Cd5S2Se2Te (space group R3m); PBEsol; volume 22.1 Å^3/atom
monoclinic SrYO₄ (space group Cm); MACE-MPA-0 (machine-learned potential); volume 15.3 Å^3/atom
monoclinic Ge₅Si₃ (space group Cm); GFN1-xTB (tight binding); volume 23.4 Å^3/atom
orthorhombic TiTaMo₆ (space group Amm2); HSE06; volume 15.7 Å^3/atom
monoclinic SnGe₂SiO₈ (space group C2/m); HSE06; volume 9.5 Å^3/atom
tetragonal Zr₂SiSb₃ (space group P4̄m2); r2SCAN; volume 22.2 Å^3/atom
tetragonal BeCd₄S₅ (space group I4̄), at a pressure of 1 GPa; r2SCAN; volume 22.3 Å^3/atom
tetragonal Ag₂TeI₄ (space group I4/m), (100) biaxial strain, ε = -0.8%; HSE06; volume 39.1 Å^3/atom
rhombohedral InAlN₂ (space group R3̄m), at a pressure of 12 GPa; PBEsol; volume 9.9 Å^3/atom
Sn3C6Si (space group R3m); r²SCAN+rVV10; volume 13.0 Å^3/atom
GeSi7 (space group P-4m2); GFN1-xTB (tight binding); volume 22.2 Å^3/atom
monoclinic Ti₂MoAl₂ (space group C2/m); PET-MAD-S 1.6 (machine-learned potential); volume 15.9 Å^3/atom